Simulation summary

When orthorhombic ordered Mg0.75Zn0.25O [Pmmm] (+3.38% shear strain between [001] and [100]) is calculated with MACE-MPA-0 (machine-learned potential), the E_strained − E_unstrained is 2.378 meV/atom and the shear stress is 2.311 GPa.